DFT results

Calculations on orthorhombic SiC3 [Imm2, no. 44] (under uniaxial strain of +3% in the [100] direction) with Tersoff (force field) (remark: doubtful: it relaxed to a cell whose proportions differ from the given one's by over 8%) yield a volume of 9 Å³/atom.

Calculations on a sheet of SnPtS4 (+1% uniaxial strain along a shortest lattice vector) with DFT-PBEsol yield an electron affinity of 4.9 eV.

Calculations on orthorhombic SnSiO4 [Fmmm, no. 69] with DFT-r2SCAN yield a mean electron effective mass of 0.56 m_e.

Calculations on a 2D sheet of W3S4Se2 (-3% uniaxial strain along the shortest lattice vector) with DFT-PBEsol yield a transverse strain in the plane of 0.553 %.

With DFT-r2SCAN, we obtain for rhombohedral Hg7S4Se3 [R3m, no. 160] a calculated band gap of 0.0 eV.

With DFT-PBEsol, we obtain for rhombohedral Hf3Nb2N5 [R-3m, no. 166] (at a pressure of 6 GPa) a volume of 11 Å³/atom.

With rev-vdW-DF2, we obtain for monoclinic Sn8S3Se3Te2 [Pm, no. 6] (at the lattice parameters of Ge8S3Se3Te2) a density of states within about 0.4 eV of the Fermi level of 0.105 states/eV per atom.

Calculations on zincblende CdSe [F-43m, no. 216] (under uniaxial strain of -3% in the [001] direction) with DFT-PBE yield a lowest optical phonon at the zone centre (negative if imaginary) of 154.8 cm⁻¹.